Computed values

Cu [Fm-3m], B_i-H_i defect pair, supercell size: 108 sites | r2SCAN (remark: not checked against measurements; the lone B has another site of nearly the same energy) | binding energy (of the most stable configuration found, positive if they attract): 0.010 eV
CH2NH2* → CH2NH* + H* on Ru(10-11) | optB88-vdW//rev-vdW-DF2 (remark: not checked against measurements) | reaction energy (each species adsorbed separately): -0.53 eV